r2SCAN+rVV10 predicts that Sr2PoBr2 (space group P-3m1) has a formation energy of -2.13 eV per atom.
PBE gives pyrite-type silicon(IV) oxide a formation energy of -2.21 eV per atom. As measured, SiO2 (alpha, P3121) has a formation enthalpy of -910.94 kJ/mol (298 K).
r2SCAN+U gives VCrO3 (space group Pnma) a formation energy of -2.36 eV per atom.
r2SCAN gives SiB2P2 (space group R3m) (non-spin-polarized) a formation energy of -0.22 eV per atom.
r2SCAN gives SnCo2Se3S (space group Cm) a formation energy of -0.38 eV per atom.
vdW-DF3-opt2 gives AuTlSe3 (space group C2/c) a formation energy of -0.12 eV per atom.
r2SCAN gives Co3Mn3B2 (space group Amm2) a formation energy of -0.25 eV per atom.
r2SCAN+rVV10 predicts that NbSe2Cl2 (space group C2/m) has a formation energy of -1.17 eV per atom.